Q: What does hybrid DFT (HSE06) give for Y_Ti in anatase titanium dioxide (space group I4_1/amd, No. 141) (remark: this charge state isn't settled)?
A: The nearest-neighbor Y-O distance (charge state +3) is 2.04 Å, the off-center displacement of Y (charge state +3) is 0.60 Å, the nearest-neighbor Y-O distance (charge state +2) is 2.08 Å, the off-center displacement of Y (charge state +2) is 0.10 Å, the nearest-neighbor Y-O distance (charge state +1) is 2.11 Å and the off-center displacement of Y (charge state +1) is 0.12 Å.

Q: What does DFT (r2SCAN) give for Y on Sn's site in rutile SnO2 (space group P42/mnm)?
A: The nearest-neighbor Y-O distance (charge state 0) is 2.13 Å, the off-center displacement of Y (charge state 0) is 0.15 Å, the nearest-neighbor Y-O distance (charge state -1) is 2.18 Å and the off-center displacement of Y (charge state -1) is 0.00 Å.

Q: What does hybrid DFT (HSE06) give for Y on Mg's site in MgO (space group Fm-3m)?
A: The nearest-neighbor Y-O distance (charge state +1) is 2.18 Å and the off-center displacement of Y (charge state +1) is 0.00 Å.

Task: estimate the DD-RSH-CAM result for Y_Ti in PZT 50/50 (space group R3m, No. 160) (remark: this charge state isn't settled).
Answer: nearest-neighbor Y-O distance (charge state 0) 2.15 Å, off-center displacement of Y (charge state 0) 0.09 Å, nearest-neighbor Y-O distance (charge state -1) 2.14 Å and off-center displacement of Y (charge state -1) 0.03 Å

Q: What does DFT (r2SCAN) give for Y_Si in low quartz (silica) (remark: this charge state isn't settled)?
A: The nearest-neighbor Y-O distance (charge state +2) is 2.08 Å and the off-center displacement of Y (charge state +2) is 1.72 Å.

Q: What does DFT (r2SCAN) give for Y_Zr in HZO (space group Cmmm, No. 65)?
A: The nearest-neighbor Y-O distance (charge state 0) is 2.18 Å and the off-center displacement of Y (charge state 0) is 0.11 Å.

Q: What does DD-RSH-CAM give for Y on Hf's site in HfSiO4 (space group I41/amd)?
A: The nearest-neighbor Y-O distance (charge state +1) is 2.13 Å, the off-center displacement of Y (charge state +1) is 0.21 Å, the nearest-neighbor Y-O distance (charge state 0) is 2.15 Å, the off-center displacement of Y (charge state 0) is 0.11 Å, the nearest-neighbor Y-O distance (charge state -1) is 2.22 Å and the off-center displacement of Y (charge state -1) is 0.00 Å.

Task: estimate the hybrid DFT (HSE06) result for Y_Ga in alpha-gallium oxide.
Answer: nearest-neighbor Y-O distance (charge state +2) 2.05 Å, off-center displacement of Y (charge state +2) 0.40 Å, nearest-neighbor Y-O distance (charge state 0) 2.10 Å and off-center displacement of Y (charge state 0) 0.19 Å

Q: What does DD-RSH-CAM give for Y_Be in wurtzite beryllium oxide?
A: The nearest-neighbor Y-O distance (charge state -2) is 2.10 Å, the off-center displacement of Y (charge state -2) is 0.43 Å, the nearest-neighbor Y-O distance (charge state -3) is 2.09 Å, the off-center displacement of Y (charge state -3) is 0.42 Å, the nearest-neighbor Y-O distance (charge state -5) is 2.09 Å and the off-center displacement of Y (charge state -5) is 0.32 Å.

Task: estimate the DD-RSH-CAM result for Y_Cu in cuprite (cuprous oxide) (remark: this charge state isn't settled).
Answer: nearest-neighbor Y-O distance (charge state +2) 2.14 Å, off-center displacement of Y (charge state +2) 1.15 Å, nearest-neighbor Y-O distance (charge state +1) 2.13 Å and off-center displacement of Y (charge state +1) 1.03 Å

Task: estimate the DD-RSH-CAM result for Y_Hf in t-hafnium oxide (remark: this charge state isn't settled).
Answer: nearest-neighbor Y-O distance (charge state +1) 2.17 Å, off-center displacement of Y (charge state +1) 0.08 Å, nearest-neighbor Y-O distance (charge state -1) 2.22 Å and off-center displacement of Y (charge state -1) 0.01 Å

Task: estimate the DFT (r2SCAN) result for Y_Ti in cubic strontium titanate.
Answer: nearest-neighbor Y-O distance (charge state 0) 2.13 Å, off-center displacement of Y (charge state 0) 0.06 Å, nearest-neighbor Y-O distance (charge state -1) 2.13 Å and off-center displacement of Y (charge state -1) 0.01 Å

Q: What does hybrid DFT (HSE06) give for Y_Zn in indium gallium zinc oxide (space group R3m, No. 160)?
A: The nearest-neighbor Y-O distance (charge state +1) is 2.12 Å and the off-center displacement of Y (charge state +1) is 0.02 Å.